Calculated properties

oxygen vacancy near the interface of germanium (110) with GeO2, 0.3 Å from interface 1 in a-GeO2, coordinated by 2 Ge by r²SCAN (remark: one site in one model; shallow levels aren't counted) => single stable charge state over the full range of E_F in the Ge gap 0.00 e